{"formula": "cubic Bi1 Cs2 I6 Na1", "sg": "No. 225", "case": "-0.75% (111) biaxial strain", "xc": "r²SCAN", "energy relative to the unstrained cell [meV/atom]": 0.405, "mean in-plane stress, positive in tension [GPa]": -0.168}
{"formula": "orthorhombic C1 Ge4 Si3 Sn2", "sg": "No. 44", "case": "+2% (001) biaxial strain", "xc": "GFN1-xTB (tight binding)", "energy relative to the unstrained cell [meV/atom]": 5.494, "mean in-plane stress, positive in tension [GPa]": 1.991}
{"formula": "monoclinic Hf1 Se4 Zr1", "sg": "No. 7", "case": "+2% (010) biaxial strain", "xc": "GGA-PBE", "energy relative to the unstrained cell [meV/atom]": 7.195, "mean in-plane stress, positive in tension [GPa]": 2.531}
{"formula": "orthorhombic In3 P1 Sb2", "sg": "No. 44", "case": "+0.75% [100] uniaxial strain", "xc": "MACE-MPA-0 (machine-learned potential)", "energy relative to the unstrained cell [meV/atom]": 0.315, "uniaxial stress, positive in tension [GPa]": 0.411}
{"formula": "rhombohedral Bi1 Fe2 O6 Ti1", "sg": "No. 146", "case": "+2% (0001) biaxial strain", "xc": "MACE-MPA-0 (machine-learned potential)", "energy relative to the unstrained cell [meV/atom]": 6.579, "mean in-plane stress, positive in tension [GPa]": 4.396}
{"formula": "orthorhombic Ni3 Pt1 Si4", "sg": "No. 26", "case": "-1% [100] uniaxial strain", "xc": "GGA-PBE", "remark": "doubtful", "energy relative to the unstrained cell [meV/atom]": 0.538}
{"formula": "Al2In2BiAs2Sb", "sg": "Pmm2", "case": "-1% uniaxial strain along [010]", "xc": "PET-OMat-S (machine-learned potential)", "energy relative to the unstrained cell [meV/atom]": 0.592, "uniaxial stress, positive in tension [GPa]": -0.623}
{"formula": "monoclinic Al1 Ga6 In1 P8", "sg": "No. 6", "case": "uniaxial [010] strain of +1.6%, laterally clamped", "xc": "GFN1-xTB (tight binding)", "energy relative to the unstrained cell [meV/atom]": 2.157, "uniaxial stress, positive in tension [GPa]": 1.899}